First-principles data

PET-OMAD-S (machine-learned potential) run on Mg2Pd3Sn (#164) finished: shear modulus (Hill average) = 36.00 GPa, Young's modulus (Hill average) = 97.44 GPa, elastic constant C11 = 179.4 GPa, elastic constant C12 = 80.54 GPa, elastic constant C13 = 68.74 GPa, elastic constant C33 = 202.8 GPa
r2SCAN meta-GGA run on BaPdLiGa (#160) finished: density of states within about 0.2 eV of the Fermi level = 0.721 states/eV per atom, mean Fermi velocity = 3.568 10⁵ m/s
DD-PBE0 run on ordered Sn0.1Si0.3Ge0.6 (#8), external pressure of 2 GPa finished: calculated band gap = 0.62 eV
r2SCAN meta-GGA run on ordered Sn0.2Ge0.8 (#160), +1.6% axial strain in the [0001] direction finished: mean transverse strain = -0.260 %
HISS run on CdSc2ZrO (P4/mmm), on the lattice of MgSc2ZrO finished: lowest optical phonon at the zone centre (negative if imaginary) = 127.8 cm⁻¹
HISS run on Fe3Si (#225), ε = -2.4% along [001], all other strain components zero finished: calculated band gap = 0.00 eV; vs lab value: unstrained Fe3Si (Fm-3m): band gap = 0 eV (metallic, no gap)
GGA-PBEsol run on Cs3H2F (#71) finished: hole mass (harmonic mean over directions) = 1.048 m_e, shear modulus (Hill average) = 8.57 GPa, Young's modulus (Hill average) = 21.32 GPa, Poisson's ratio (Hill average) = 0.243, longitudinal speed of sound in a polycrystal = 2.505 km/s
revTPSS run on SrLa (#129) finished: density of states within about 0.2 eV of the Fermi level = 1.223 states/eV per atom
r2SCAN meta-GGA run on In3Al2P4As (R3m) finished: lowest optical phonon at the zone centre (negative if imaginary) = 43.20 cm⁻¹, mean lattice thermal conductivity at 300 K = 28.24 W/(m K), lattice thermal conductivity across the c axis at 300 K = 33.70 W/(m K), lattice thermal conductivity along the c axis at 300 K = 17.31 W/(m K), mean lattice thermal conductivity at 300 K with a single isotope of each element = 28.33 W/(m K)
r2SCAN+SOC run on CoNi5 (P4/mmm), +1.6% uniaxial strain along [110] finished: magnetic moment = 0.91 μB per atom
SCAN+rVV10 run on NaTlS2 (#187), lattice fixed to that of NaTlSe2 finished: calculated smallest direct gap = 0.656 eV
vdW-DF3-opt1 run on Al3As2Sb (#44) (remark: doubtful) finished: hole mass (harmonic mean over directions) = 0.227 m_e